Computed values

[GW (G0W0 from r2SCAN)] ordered ZrSn0.5Ge0.5O4 (space group Cmmm): computed Eg = 3.55 eV
[SOGGA] ordered Ga0.75Al0.25Sb (space group Amm2), [001] axis strained uniaxially by -1.2%: computed Eg = 0.22 eV
[DFT-r2SCAN] Nb2IrPt5 (space group I4/mmm), -3% uniaxial strain along [100], other dimensions held: computed Eg = 0.00 eV
[HSE03] Pd3Se2 (space group R32): computed Eg = 0.00 eV
[DD-PBE0] C4F12P2 (space group P-1): computed Eg = 7.55 eV
[LAK] ordered ZrAl0.5In0.5 (space group Pmmm): computed Eg = 0.00 eV
[DFT-HSE06] beryllium zinc sulfide BeZn3S4 (space group P-43m), [001] axis strained uniaxially by -0.8%: computed Eg = 4.01 eV
[PBEsol+D3] alpha-Li3Sb: computed Eg = 0.33 eV [observed: band gap = 1.0 eV (hexagonal, n-type)]
[WC] In2BaSe2Te2 (space group Cccm): computed Eg = 1.47 eV
[DFT-HSE06] barium aluminum bismuth oxide Ba2AlBiO6 (space group Fm-3m), with the lattice vectors of Ba2ScBiO6: computed Eg = 0.31 eV
[DFT-HSE06] yttrium silver oxide YAgO (space group P4/nmm), with the lattice vectors of LaAgO: computed Eg = 0.00 eV
[HSE12s] 4H-ZnS (space group P6_3mc): computed Eg = 3.60 eV [observed: band gap = 3.85 eV (4H)]
[DFT-HSE06] Li4OBr2 (space group I4/mmm), +1.5% uniaxial strain along [110]: computed Eg = 6.00 eV
[DFT-HSE06] Hf-Fe compound HfFe5 (space group Cmmm): computed Eg = 0.00 eV
[AM05] ordered Sr0.25Ca0.75O (space group Pm-3m): computed Eg = 3.29 eV
[DFT-HSE06] lead mercury selenide Pb6HgSe7 (space group I4/mmm): computed Eg = 0.54 eV
[DFT-HSE06] Cs2PbBr2At2 (space group I4/mmm), at 1.5 GPa: computed Eg = 2.47 eV
[DFT (LDA)] C4SiGe5 (space group Cm): computed Eg = 0.00 eV
[HSE06+D3(BJ)] tin titanium telluride SnTiTe4 (space group P2/m): computed Eg = 0.00 eV
[HISS] zirconium telluride ZrTe (space group P4/nmm), +1.2% equibiaxial strain in (001): computed Eg = 0.00 eV
[optPBE-vdW] sodium copper oxide NaCuO (space group I4/mmm): computed Eg = 1.40 eV
[DFT-HSE06] PbHfGe2O8 (space group Pmmm), with the lattice vectors of HfSnGe2O8: computed Eg = 2.57 eV
[DFT-PBEsol] Ca-Y-Rh compound CaYRh2 (space group Cmmm): computed Eg = 0.00 eV
[rev-vdW-DF2] Nb-Ta-Mo compound NbTa2Mo (space group Fm-3m), with the lattice vectors of NbW2Mo: computed Eg = 0.00 eV